Calculated properties

| Crystal | System | Functional | Lowest optical phonon at the zone centre (negative if imaginary) [cm⁻¹] |
|---|---|---|---|
| β-indium monoselenide | (0001) in-plane biaxial strain of -1% | rev-vdW-DF2 | 11.00 |